{"compound": "triclinic YReNSeF₂", "space_group": "P1̄, no. 2", "method": "r²SCAN+rVV10", "formation energy [eV per atom]": -2.31}
{"compound": "monoclinic CrRuTe₃", "space_group": "C2/m, no. 12", "method": "r²SCAN+rVV10", "formation energy [eV per atom]": -0.29}